At the PBEsol level, B at the Σ19(331)[1-10] STGB in fcc Cu (area per solute atom of 1.11 nm²) (remark: the same calculation in r2SCAN missed its lab check) shows a segregation energy from an interstitial site in bulk Cu (negative if bound) (most stable site) of -1.68 eV.